Q: What does transition-state theory on rev-vdW-DF2//r2SCAN+rVV10 (no better than guessing on published processes) give for the initial uptake of MoCl5 after the inhibitor imidazole (100 Pa; a full layer wherever it stays) on adsorbate-free Mo(110) against non-crystalline Si3N4 with 4.3 NH2 and 4.3 NH per square nanometre (precursor at 10 Pa) (remark: this method missed its lab check on sticking probabilities; first steps on ideal surfaces, not a film's selectivity; one patch of a glass that a learned potential made; the slab has a lower form; this approach missed its lab check on selectivity; uptake on Mo(110) may be too high; uptake on Si3N4 is rough)?
A: The log10 uptake rate on Mo(110) minus log10 uptake rate on Si3N4 at 250 °C is 0.0 and the log10 uptake rate on Mo(110) minus log10 uptake rate on Si3N4 at 400 °C is 0.5.